a-InGaZnO₄, Zn atom (bonded to 4 O; to 5 O without the defect; 2.41 Å from the defect) at an O vacancy holding one H (charge +1; as H on metal; the missing O was bonded to 1 In, 1 Ga and 2 Zn; nearest metals Ga at 2.0 Å, Zn at 2.2 Å, Zn at 2.4 Å, In at 3.0 Å and Ga at 3.1 Å) / r²SCAN (remark: such values missed their lab check; a learned potential made the glass) / ⁶⁷Zn quadrupole coupling constant (C_Q): 28.1 MHz / EFG asymmetry parameter η: 0.82